1. Sr4SSe3 (space group P2/c), (010) surface, 8.7 Å film: vdW-DF3-opt1 EA 2.57 eV
2. Al2BP3, slab model of the (100) surface, film thickness ~7 Å, plane indexed on the ordered lattice, As replacing the outermost P atoms: TASK EA 4.35 eV
3. (100)-oriented InPS2Se2 surface (space group C2), 11.8-Å-thick slab: LDA EA 4.48 eV
4. (001)-oriented BaCu2Se2 surface (space group Pnma), 10.6-Å-thick slab: r2SCAN EA 2.02 eV
5. BiTeS (space group C2/m), (001) surface, 16.9 Å film: r2SCAN EA 4.12 eV
6. (001)-oriented SrGeN2 surface (space group P21/c), 13.1-Å-thick slab: r2SCAN EA 1.48 eV
7. Ag2HgGeSe2Te2 (space group Fmm2), (110) surface, 12.3 Å film: HSE06 (remark: doubtful: the cells may differ in a second way, such as a distortion that only some of them made, so their differences needn't come from the stated change) EA 4.73 eV
8. (11-20)-oriented In4AlAs3Sb2 surface (space group R3m), 6.5-Å-thick slab: HSE06 EA 4.37 eV
9. (110)-oriented Y2ScInN4 surface (space group Pmm2), 8.4-Å-thick slab: vdW-DF3-opt2 EA 3.47 eV
10. (010)-oriented Sc2In2GaN5 surface (space group Immm), 6.8-Å-thick slab: HSE06 EA 2.97 eV
11. Lu2Zr2O7 (space group C2/m), (010) surface, 9.2 Å film: r2SCAN+D3(BJ)-ATM EA 2.30 eV
12. LaFI2 (space group P63/mmc), isolated sheet, N = 4 layers: BLYP+D3(BJ) EA 3.54 eV
13. (010)-oriented LaBiO3 surface (space group P21/c), 12.7-Å-thick slab: PBEsol (remark: doubtful: the cells may differ in a second way, such as a distortion that only some of them made, so their differences needn't come from the stated change) EA 2.43 eV
14. (100)-oriented FrAsSe3 surface (space group P21), 14.8-Å-thick slab: PBEsol EA 3.04 eV
15. (11-20)-oriented KTlO2 surface (space group R-3m), 8.6-Å-thick slab: LDA EA 3.58 eV
16. HfGeO4 (space group I41/a), (101) surface, 4.4 Å film: r2SCAN+rVV10 EA 3.23 eV
17. (100)-oriented NaCuZrTe3 surface (space group Pnma), 22.1-Å-thick slab: r2SCAN+D3(BJ) EA 3.51 eV
18. (001)-oriented AgAuTe surface (space group C2/m), 5.6-Å-thick slab: r2SCAN EA 4.60 eV
19. (001)-oriented LaSeO3F surface (space group P21/m), 6.7-Å-thick slab: r2SCAN EA 1.40 eV
20. (11-20)-oriented AgTlO2 surface (space group R-3m), 8.6-Å-thick slab: r2SCAN EA 5.15 eV
21. magnesium telluride (space group R-3m), isolated sheet, N = 4 layers: HSE06+D3 EA 3.02 eV
22. (10-10)-oriented MnHfF6 surface (space group R-3), 6.7-Å-thick slab: PBEsol EA 3.99 eV
23. CaBiO2I (space group I4mm), (100) surface, 9.9 Å film: optB86b-vdW EA 3.74 eV
24. Pt4S3Se3Te2 (space group Cm), sheet, 1 layer: r2SCAN+D3(BJ) (remark: doubtful) EA 5.16 eV